Within transition-state theory on r²SCAN+rVV10, MoOCl4 adsorbed on hydroxylated rutile SnO₂(110) carrying 4.7 terminal OH per nm² and 4.7 bridging OH per nm² (A = 1.29 nm² per cell) (remark: not checked against measurements; a lower, reacted state exists; includes a surface proton's move; sensitive to the slab's thickness) is found to have a Arrhenius activation energy of molecular desorption (250 °C) of 1.20 eV, a log10 of the prefactor of molecular desorption in s⁻¹ (250 °C) of 17.3, a log10 of the rate constant of molecular desorption in s⁻¹ (150 °C) of 3.0, a log10 of the rate constant of molecular desorption in s⁻¹ (250 °C) of 5.8, a log10 of the rate constant of molecular desorption in s⁻¹ (350 °C) of 7.6 and a log10 of the rate constant of molecular desorption in s⁻¹ (450 °C) of 8.9.
MoO2Cl2 adsorbed on a full inhibitor layer of (dimethylamino)trimethylsilane (bound by SiMe3(NMe2) → SiC5H14N* + ½ H2; 2.0 per nm²), less one molecule per cell, on bare Rh(111) (0.99 nm² cell) was studied in transition-state theory on optB88-vdW//r²SCAN+rVV10 (remark: not checked against measurements; its electronic state is in doubt; r2SCAN+rVV10's magnetism here may be an artefact; with estimated vibrations), where its Arrhenius activation energy of molecular desorption (400 °C) equals 2.22 eV, its log10 of the rate constant of molecular desorption in s⁻¹ (250 °C) equals -4.4, its log10 of the rate constant of molecular desorption in s⁻¹ (400 °C) equals 0.4 and its log10 of the rate constant of molecular desorption in s⁻¹ (550 °C) equals 3.4.
Bis(acetylacetonato)dioxomolybdenum adsorbed on a full inhibitor layer of aniline (bound by aniline → C6H6N* + ½ H2; 2.7 per nm²), less one molecule per cell, on bare W(110) slab (A = 1.48 nm² per cell) was studied in transition-state theory on rev-vdW-DF2//r²SCAN+rVV10 (remark: not checked against measurements; with estimated vibrations), where its Arrhenius activation energy of molecular desorption (250 °C) equals 4.47 eV, its log10 of the rate constant of molecular desorption in s⁻¹ (150 °C) equals -30.4, its log10 of the rate constant of molecular desorption in s⁻¹ (250 °C) equals -20.2 and its log10 of the rate constant of molecular desorption in s⁻¹ (350 °C) equals -13.3.
MoOCl4 adsorbed on (111) face of TiN with a complete NH adlayer in the bulk-continuation nitrogen sites (A = 0.93 nm² per cell) was studied in transition-state theory on optB88-vdW//r²SCAN+rVV10 (remark: not checked against measurements; crowded by its periodic images; the adsorbed molecule is an ion), where its Arrhenius activation energy of molecular desorption (250 °C) equals 2.47 eV, its log10 of the rate constant of molecular desorption in s⁻¹ (150 °C) equals -12.7, its log10 of the rate constant of molecular desorption in s⁻¹ (250 °C) equals -7.1, its log10 of the rate constant of molecular desorption in s⁻¹ (350 °C) equals -3.3 and its log10 of the rate constant of molecular desorption in s⁻¹ (450 °C) equals -0.5.
Tetrakis(tert-butoxo)hafnium adsorbed on amorphous Si₃N₄ with F and NH surface densities of 4.3 and 4.3 nm⁻², respectively (A = 1.16 nm² per cell) was studied in transition-state theory on ωB97M-V//r²SCAN+rVV10 (remark: not checked against measurements; crowded by its periodic images; one patch of a glass that a learned potential made; the slab has a lower form), where its Arrhenius activation energy of molecular desorption (250 °C) equals 1.30 eV, its log10 of the rate constant of molecular desorption in s⁻¹ (150 °C) equals 5.1, its log10 of the rate constant of molecular desorption in s⁻¹ (250 °C) equals 8.1, its log10 of the rate constant of molecular desorption in s⁻¹ (350 °C) equals 10.1 and its log10 of the rate constant of molecular desorption in s⁻¹ (450 °C) equals 11.5.
Within transition-state theory on HSE06-D3(BJ)//r²SCAN+rVV10, Si3H8 adsorbed on clean Si₀.₅Ge₀.₅(100)-p(2×2) with buckled dimers (A = 1.22 nm² per cell) (remark: not checked against measurements; one random arrangement of the alloy) is found to have a Arrhenius activation energy of molecular desorption (250 °C) of 0.94 eV, a log10 of the rate constant of molecular desorption in s⁻¹ (150 °C) of 5.8, a log10 of the rate constant of molecular desorption in s⁻¹ (250 °C) of 8.0, a log10 of the rate constant of molecular desorption in s⁻¹ (350 °C) of 9.4 and a log10 of the rate constant of molecular desorption in s⁻¹ (450 °C) of 10.4.
Within transition-state theory on HSE06-D3(BJ)//r²SCAN+rVV10, tricarbonyl(trimethylenemethane)ruthenium adsorbed on a full inhibitor layer of (dimethylamino)dimethyl(octyl)silane (bound by SiMe2(nOct)(NMe2) + H* → SiC10H23* + C2H7N; 2.8 per nm²), less one molecule per cell, on amorphous SiO₂ surface with an OH density of 4.1 nm⁻² (A = 1.45 nm² per cell) (remark: not checked against measurements; one patch of a glass that a learned potential made; the reference layer relaxed to a lower form; the slab has a lower form; with estimated vibrations) is found to have a Arrhenius activation energy of molecular desorption (250 °C) of 0.55 eV, a log10 of the rate constant of molecular desorption in s⁻¹ (150 °C) of 11.0, a log10 of the rate constant of molecular desorption in s⁻¹ (250 °C) of 12.3 and a log10 of the rate constant of molecular desorption in s⁻¹ (350 °C) of 13.1.
Tris(tert-butoxy)(hydroxy)silane adsorbed on a full inhibitor layer of (dimethylamino)trimethylsilane (bound by SiMe3(NMe2) → SiC5H14N* + ½ H2; 1.9 per nm²), less one molecule per cell, on bare Ru(0001) slab (A = 1.57 nm² per cell) was studied in transition-state theory on rev-vdW-DF2//r²SCAN+rVV10 (remark: not checked against measurements; with estimated vibrations), where its Arrhenius activation energy of molecular desorption (250 °C) equals 0.78 eV, its log10 of the rate constant of molecular desorption in s⁻¹ (150 °C) equals 10.4 and its log10 of the rate constant of molecular desorption in s⁻¹ (250 °C) equals 12.2.
Tricarbonyl(trimethylenemethane)ruthenium adsorbed on a full inhibitor layer of (dimethylamino)trimethylsilane (bound by SiMe3(NMe2) + H* → SiC3H9* + C2H7N; 3.4 per nm²), less one molecule per cell, on Si(100)-(2×1) with one Si–OH and one Si–H per dimer and all Si–OH sites along the same edge of the row (A = 1.18 nm² per cell) was studied in transition-state theory on rev-vdW-DF2//r²SCAN+rVV10 (remark: not checked against measurements; with estimated vibrations), where its Arrhenius activation energy of molecular desorption (250 °C) equals 0.58 eV, its log10 of the rate constant of molecular desorption in s⁻¹ (150 °C) equals 10.6, its log10 of the rate constant of molecular desorption in s⁻¹ (250 °C) equals 11.9 and its log10 of the rate constant of molecular desorption in s⁻¹ (350 °C) equals 12.8.
Within transition-state theory on r²SCAN+rVV10, H2O adsorbed on a full inhibitor layer of butanoic acid (bound by nPrCOOH + OH* → C4H7O2* + H2O; 5.0 per nm²) on amorphous HfO₂ surface with an OH density of 6.7 nm⁻² (A = 1.19 nm² per cell) (remark: this method missed its lab check on layers' densities and losses; one patch of a glass that a learned potential made) is found to have a Arrhenius activation energy of molecular desorption (250 °C) of 0.78 eV, a log10 of the prefactor of molecular desorption in s⁻¹ (250 °C) of 16.6, a log10 of the rate constant of molecular desorption in s⁻¹ (150 °C) of 7.3, a log10 of the rate constant of molecular desorption in s⁻¹ (250 °C) of 9.1, a log10 of the rate constant of molecular desorption in s⁻¹ (350 °C) of 10.3 and a log10 of the rate constant of molecular desorption in s⁻¹ (450 °C) of 11.1.
Within transition-state theory on rev-vdW-DF2//r²SCAN+rVV10, MoO2Br2 adsorbed on bare TaN(100) (cubic, distorted) (A = 1.54 nm² per cell) (remark: not checked against measurements; its electronic state is in doubt; the ideal slab's distortion is peculiar to this cell) is found to have a Arrhenius activation energy of molecular desorption (250 °C) of 5.70 eV, a log10 of the rate constant of molecular desorption in s⁻¹ (150 °C) of -48.5, a log10 of the rate constant of molecular desorption in s⁻¹ (250 °C) of -35.4, a log10 of the rate constant of molecular desorption in s⁻¹ (350 °C) of -26.6 and a log10 of the rate constant of molecular desorption in s⁻¹ (450 °C) of -20.3.
Trimethylindium adsorbed on a full inhibitor layer of aniline (bound by aniline + OH* → C6H6N* + H2O; 4.5 per nm²), less one molecule per cell, on amorphous Al2O3 with 7.2 OH per nm² (1.11 nm² cell) was studied in transition-state theory on rev-vdW-DF2//r²SCAN+rVV10 (remark: not checked against measurements; one patch of a glass that a learned potential made; the slab has a lower form; with estimated vibrations), where its Arrhenius activation energy of molecular desorption (250 °C) equals 0.92 eV, its log10 of the rate constant of molecular desorption in s⁻¹ (150 °C) equals 9.5, its log10 of the rate constant of molecular desorption in s⁻¹ (250 °C) equals 11.6 and its log10 of the rate constant of molecular desorption in s⁻¹ (350 °C) equals 13.0.